First-principles data

- CaMg2Hf9N3 (P-3m1): AM05 (remark: doubtful: it includes the strain energy of another functional's geometry) energy of mixing from MgHf3N and CaHf3N in the Pm-3m structure 18.86 meV/atom